Computed values

At the r²SCAN level, Rh<sub>2</sub>GeP (P2<sub>1</sub>/c, monoclinic) shows an EFG tensor eigenvalue V<sub>zz</sub> for Ge of 9.32 ×10²¹ V/m², an EFG asymmetry parameter η at the Ge site of 0.78, an absolute value of eQV_zz/h at the germanium nucleus of 44.2 MHz, a highest-frequency Ge NQR line of 6.98 MHz, an EFG tensor eigenvalue V<sub>zz</sub> for P of -4.07 ×10²¹ V/m² and an EFG asymmetry parameter η at the P site of 0.30.
At the r²SCAN level, ZrPd<sub>4</sub>Al<sub>3</sub> (R-3m, rhombohedral) shows an EFG tensor eigenvalue V<sub>zz</sub> for Zr of -4.92 ×10²¹ V/m², an EFG asymmetry parameter η at the Zr site of 0.00, an absolute value of eQV_zz/h at the zirconium nucleus of 20.9 MHz and a highest-frequency Zr NQR line of 6.28 MHz.
At the r²SCAN level, LaNiSb2 (I4/mmm) shows an EFG tensor eigenvalue V<sub>zz</sub> for La of -1.14 ×10²¹ V/m², an EFG asymmetry parameter η at the La site of 0.00, an absolute value of eQV_zz/h at the lanthanum nucleus of 5.69 MHz, a highest-frequency La NQR line of 1.22 MHz, an EFG tensor eigenvalue V<sub>zz</sub> for Ni of 0.54 ×10²¹ V/m² and an EFG asymmetry parameter η at the Ni site of 0.00.
According to r²SCAN, Y2ScRhGa3Ge2 (Amm2) has an EFG tensor eigenvalue V<sub>zz</sub> for Rh of 3.61 ×10²¹ V/m², an EFG asymmetry parameter η at the Rh site of 0.79, an EFG tensor eigenvalue V<sub>zz</sub> for Ge of -10.4 ×10²¹ V/m², an EFG asymmetry parameter η at the Ge site of 0.16, an absolute value of eQV_zz/h at the germanium nucleus of 49.5 MHz and a highest-frequency Ge NQR line of 8.23 MHz.
According to r2SCAN+U, Li<sub>5</sub>Ni<sub>4</sub>MnO<sub>10</sub> (P-1, triclinic) has an EFG tensor eigenvalue V<sub>zz</sub> for Mn of -2.68 ×10²¹ V/m², an EFG asymmetry parameter η at the Mn site of 0.81, an absolute value of eQV_zz/h at the manganese nucleus of 21.4 MHz and a highest-frequency Mn NQR line of 5.83 MHz.
At the r²SCAN level, Ag<sub>2</sub>GaBSe<sub>4</sub> (I-4, tetragonal) shows an EFG tensor eigenvalue V<sub>zz</sub> for Ga of -0.172 ×10²¹ V/m², an EFG asymmetry parameter η at the Ga site of 0.00, an absolute value of eQV_zz/h at the gallium nucleus of 0.709 MHz, a highest-frequency Ga NQR line of 0.355 MHz, an EFG tensor eigenvalue V<sub>zz</sub> for B of 0.024 ×10²¹ V/m² and an EFG asymmetry parameter η at the B site of 0.00.
According to r2SCAN+rVV10, C<sub>4</sub>H<sub>24</sub>Cl<sub>7</sub>LuN<sub>4</sub> (Pba2, orthorhombic) has an EFG tensor eigenvalue V<sub>zz</sub> for Lu of 1.17 ×10²¹ V/m², an EFG asymmetry parameter η at the Lu site of 0.68, an absolute value of eQV_zz/h at the lutetium nucleus of 98.7 MHz and a highest-frequency Lu NQR line of 20.1 MHz.
At the r²SCAN level, NiPS (P2<sub>1</sub>/c, monoclinic) shows an EFG tensor eigenvalue V<sub>zz</sub> for Ni of -0.74 ×10²¹ V/m², an EFG asymmetry parameter η at the Ni site of 0.42, an absolute value of eQV_zz/h at the nickel nucleus of 2.91 MHz, a highest-frequency Ni NQR line of 1.50 MHz, an EFG tensor eigenvalue V<sub>zz</sub> for P of 7.57 ×10²¹ V/m² and an EFG asymmetry parameter η at the P site of 0.41.
According to r²SCAN, YRh<sub>2</sub>Zn (P4/mmm, tetragonal) has an EFG tensor eigenvalue V<sub>zz</sub> for Y of 1.87 ×10²¹ V/m², an EFG asymmetry parameter η at the Y site of 0.00, an EFG tensor eigenvalue V<sub>zz</sub> for Rh of -8.02 ×10²¹ V/m², an EFG asymmetry parameter η at the Rh site of 0.01, an EFG tensor eigenvalue V<sub>zz</sub> for Zn of -1.25 ×10²¹ V/m² and an EFG asymmetry parameter η at the Zn site of 0.00.
At the r²SCAN level, TlPbO(AsO<sub>4</sub>) (C2/c, monoclinic) shows an EFG tensor eigenvalue V<sub>zz</sub> for Tl of -51.3 ×10²¹ V/m², an EFG asymmetry parameter η at the Tl site of 0.25, an EFG tensor eigenvalue V<sub>zz</sub> for Pb of -25.7 ×10²¹ V/m², an EFG asymmetry parameter η at the Pb site of 0.62, an EFG tensor eigenvalue V<sub>zz</sub> for As of 2.93 ×10²¹ V/m² and an EFG asymmetry parameter η at the As site of 0.85.
According to r²SCAN, Bi<sub>3</sub>ReO<sub>8</sub> (I2<sub>1</sub>3, cubic) has an EFG tensor eigenvalue V<sub>zz</sub> for Bi of -40.6 ×10²¹ V/m², an EFG asymmetry parameter η at the Bi site of 0.68, an absolute value of eQV_zz/h at the bismuth nucleus of 414 MHz, a highest-frequency Bi NQR line of 66.4 MHz, an EFG tensor eigenvalue V<sub>zz</sub> for Re of -3.28 ×10²¹ V/m² and an EFG asymmetry parameter η at the Re site of 0.00.
At the r2SCAN+rVV10 level, Ba2Pd2GaAl (Ibam) shows an EFG tensor eigenvalue V<sub>zz</sub> for Al of -1.16 ×10²¹ V/m², an EFG asymmetry parameter η at the Al site of 0.67, an absolute value of eQV_zz/h at the aluminum nucleus of 4.12 MHz and a highest-frequency Al NQR line of 1.15 MHz.
At the r²SCAN level, Ca8Au2Sn (C2/m) shows an EFG tensor eigenvalue V<sub>zz</sub> for Sn of 9.59 ×10²¹ V/m² and an EFG asymmetry parameter η at the Sn site of 0.68.
At the r²SCAN level, NbPd<sub>6</sub>Sb (P4/mmm, tetragonal) shows an EFG tensor eigenvalue V<sub>zz</sub> for Nb of 0.28 ×10²¹ V/m², an EFG asymmetry parameter η at the Nb site of 0.00, an absolute value of eQV_zz/h at the niobium nucleus of 2.20 MHz, a highest-frequency Nb NQR line of 0.367 MHz, an EFG tensor eigenvalue V<sub>zz</sub> for Sb of 1.26 ×10²¹ V/m² and an EFG asymmetry parameter η at the Sb site of 0.00.
At the r²SCAN level, MgCu9In2 (R-3m) shows an EFG tensor eigenvalue V<sub>zz</sub> for Mg of 1.10 ×10²¹ V/m², an EFG asymmetry parameter η at the Mg site of 0.00, an absolute value of eQV_zz/h at the magnesium nucleus of 5.29 MHz, a highest-frequency Mg NQR line of 1.59 MHz, an EFG tensor eigenvalue V<sub>zz</sub> for In of 2.72 ×10²¹ V/m² and an EFG asymmetry parameter η at the In site of 0.00.
At the r2SCAN+rVV10 level, C18H16O2 (P21/c) shows an EFG tensor eigenvalue V<sub>zz</sub> for O of -18.7 ×10²¹ V/m², an EFG asymmetry parameter η at the O site of 0.37, an absolute value of eQV_zz/h at the oxygen nucleus of 11.6 MHz and a highest-frequency O NQR line of 3.38 MHz.
At the r²SCAN level, CaMgAu<sub>4</sub>Sn<sub>2</sub> (R-3m, rhombohedral) shows an EFG tensor eigenvalue V<sub>zz</sub> for Ca of 0.78 ×10²¹ V/m², an EFG asymmetry parameter η at the Ca site of 0.00, an absolute value of eQV_zz/h at the calcium nucleus of 0.769 MHz, a highest-frequency Ca NQR line of 0.165 MHz, an EFG tensor eigenvalue V<sub>zz</sub> for Mg of 0.68 ×10²¹ V/m² and an EFG asymmetry parameter η at the Mg site of 0.00.
At the r²SCAN level, Zr2N2S (P-3m1) shows an EFG tensor eigenvalue V<sub>zz</sub> for Zr of 4.44 ×10²¹ V/m², an EFG asymmetry parameter η at the Zr site of 0.00, an absolute value of eQV_zz/h at the zirconium nucleus of 18.9 MHz, a highest-frequency Zr NQR line of 5.67 MHz, an EFG tensor eigenvalue V<sub>zz</sub> for N of -0.63 ×10²¹ V/m² and an EFG asymmetry parameter η at the N site of 0.00.
At the r²SCAN level, LaCu<sub>3</sub>Si (Cmcm, orthorhombic) shows an EFG tensor eigenvalue V<sub>zz</sub> for La of -3.02 ×10²¹ V/m², an EFG asymmetry parameter η at the La site of 0.71, an absolute value of eQV_zz/h at the lanthanum nucleus of 15.1 MHz, a highest-frequency La NQR line of 3.06 MHz, an EFG tensor eigenvalue V<sub>zz</sub> for Si of -1.95 ×10²¹ V/m² and an EFG asymmetry parameter η at the Si site of 0.56.
According to r²SCAN, Cd<sub>3</sub>O<sub>2</sub>S (Cc, monoclinic) has an EFG tensor eigenvalue V<sub>zz</sub> for S of -1.94 ×10²¹ V/m², an EFG asymmetry parameter η at the S site of 0.22, an absolute value of eQV_zz/h at the sulfur nucleus of 3.26 MHz and a highest-frequency S NQR line of 1.64 MHz.
According to r²SCAN, Ni<sub>3</sub>Sn (Pmmn, orthorhombic) has an EFG tensor eigenvalue V<sub>zz</sub> for Sn of -1.71 ×10²¹ V/m² and an EFG asymmetry parameter η at the Sn site of 0.32.
According to r2SCAN+U, Bi<sub>2</sub>NpMoO<sub>8</sub> (C2/m, monoclinic) has an EFG tensor eigenvalue V<sub>zz</sub> for Bi of -11.4 ×10²¹ V/m², an EFG asymmetry parameter η at the Bi site of 0.03, an absolute value of eQV_zz/h at the bismuth nucleus of 117 MHz, a highest-frequency Bi NQR line of 19.5 MHz, an EFG tensor eigenvalue V<sub>zz</sub> for Mo of 6.05 ×10²¹ V/m² and an EFG asymmetry parameter η at the Mo site of 0.80.
At the r²SCAN level, CaAg2In4 (Pnma) shows an EFG tensor eigenvalue V<sub>zz</sub> for Ca of 1.59 ×10²¹ V/m², an EFG asymmetry parameter η at the Ca site of 0.14, an absolute value of eQV_zz/h at the calcium nucleus of 1.57 MHz and a highest-frequency Ca NQR line of 0.335 MHz.
According to r²SCAN, Sc<sub>6</sub>Rh<sub>5</sub>Pd (Immm, orthorhombic) has an EFG tensor eigenvalue V<sub>zz</sub> for Pd of -0.36 ×10²¹ V/m², an EFG asymmetry parameter η at the Pd site of 0.52, an absolute value of eQV_zz/h at the palladium nucleus of 5.68 MHz and a highest-frequency Pd NQR line of 1.63 MHz.
At the r²SCAN level, Rb<sub>2</sub>AgBrF<sub>8</sub> (Immm, orthorhombic) shows an EFG tensor eigenvalue V<sub>zz</sub> for Br of -159 ×10²¹ V/m², an EFG asymmetry parameter η at the Br site of 0.01, an absolute value of eQV_zz/h at the bromine nucleus of 1187 MHz and a highest-frequency Br NQR line of 594 MHz.
At the r²SCAN level, Ni<sub>3</sub>ZrS<sub>3</sub> (R-3, rhombohedral) shows an EFG tensor eigenvalue V<sub>zz</sub> for Ni of 3.95 ×10²¹ V/m², an EFG asymmetry parameter η at the Ni site of 0.08, an absolute value of eQV_zz/h at the nickel nucleus of 15.5 MHz, a highest-frequency Ni NQR line of 7.75 MHz, an EFG tensor eigenvalue V<sub>zz</sub> for Zr of 0.59 ×10²¹ V/m² and an EFG asymmetry parameter η at the Zr site of 0.00.
At the r²SCAN level, Ta<sub>2</sub>V<sub>3</sub>Ru (R-3m, rhombohedral) shows an EFG tensor eigenvalue V<sub>zz</sub> for Ta of -6.21 ×10²¹ V/m², an EFG asymmetry parameter η at the Ta site of 0.00, an absolute value of eQV_zz/h at the tantalum nucleus of 476 MHz, a highest-frequency Ta NQR line of 102 MHz, an EFG tensor eigenvalue V<sub>zz</sub> for V of 1.20 ×10²¹ V/m² and an EFG asymmetry parameter η at the V site of 0.70.
According to r²SCAN, Ca3ZnSi2 (Pnma) has an EFG tensor eigenvalue V<sub>zz</sub> for Zn of 9.90 ×10²¹ V/m², an EFG asymmetry parameter η at the Zn site of 0.00, an absolute value of eQV_zz/h at the zinc nucleus of 29.2 MHz and a highest-frequency Zn NQR line of 8.76 MHz.
According to r2SCAN+rVV10, Tl<sub>3</sub>VSe<sub>2</sub>S<sub>2</sub> (Fmm2, orthorhombic) has an EFG tensor eigenvalue V<sub>zz</sub> for V of -0.80 ×10²¹ V/m², an EFG asymmetry parameter η at the V site of 0.74, an absolute value of eQV_zz/h at the vanadium nucleus of 1.01 MHz, a highest-frequency V NQR line of 0.204 MHz, an EFG tensor eigenvalue V<sub>zz</sub> for Se of -3.41 ×10²¹ V/m² and an EFG asymmetry parameter η at the Se site of 0.44.
At the r2SCAN+U level, CaMn2(P2O7)2 (P1) shows an EFG tensor eigenvalue V<sub>zz</sub> for Ca of 2.11 ×10²¹ V/m², an EFG asymmetry parameter η at the Ca site of 0.66, an absolute value of eQV_zz/h at the calcium nucleus of 2.08 MHz and a highest-frequency Ca NQR line of 0.426 MHz.
According to r²SCAN, Na2Sr(CO3)2 (R-3) has an EFG tensor eigenvalue V<sub>zz</sub> for Na of -0.07 ×10²¹ V/m², an EFG asymmetry parameter η at the Na site of 0.00, an absolute value of eQV_zz/h at the sodium nucleus of 0.177 MHz, a highest-frequency Na NQR line of 0.088 MHz, an EFG tensor eigenvalue V<sub>zz</sub> for Sr of -8.26 ×10²¹ V/m² and an EFG asymmetry parameter η at the Sr site of 0.00.
According to r²SCAN, SrPd<sub>5</sub>In<sub>7</sub> (Imm2, orthorhombic) has an EFG tensor eigenvalue V<sub>zz</sub> for Sr of 1.81 ×10²¹ V/m², an EFG asymmetry parameter η at the Sr site of 0.86, an absolute value of eQV_zz/h at the strontium nucleus of 13.4 MHz and a highest-frequency Sr NQR line of 2.09 MHz.